Ag₂Li₄PoTe₂ (space group P-3m1) by r2SCAN+D4 with the gap of HSE06, with independent particles => film k at 248 nm 1.61, n_film(248 nm) 2.84
Ga₄OSe₄ (space group P2/m) by r2SCAN with the gap of HSE06, with independent particles => film k at 248 nm 1.23, n_film(248 nm) 3.01
Al₂In₄AgLi₅Te₁₂ (space group I-4) by r2SCAN with the gap of HSE06, with independent particles => film k at 248 nm 1.52, n_film(248 nm) 2.79
HfScCN (space group P4/mmm) by r2SCAN, with independent particles => film k at 248 nm 1.39, n_film(248 nm) 2.54